Simulation summary

With HSE06-D3(BJ)//r2SCAN+rVV10, we obtain for the reaction [C2H3O2]* + MoF6 → F* + [C2H3O2]MoF5 at a full inhibitor layer of acetic acid (bound by AcOH + NH2* → C2H3O2* + NH3; 4.3 per nm²) on a-Si3N4 with 4.3 NH2/nm² and 4.3 NH/nm² (cell footprint 1.16 nm²) (remark: not checked against measurements; from a constrained structure, not a true saddle; its edge-sharing tetrahedra may be unusually reactive; one patch of a glass that a learned potential made; the slab has a lower form) an apparent activation energy relative to the separated reactants of 0.83 eV.